Simulation summary

HfO2 (hafnium dioxide) [Pca21, #29], La_Hf-Si_Hf by HSE06 (remark: the host may rearrange around La_Hf–Si_Hf(+2); another spin is within 0.1 eV) → net spin moment (charge +2) 1 μB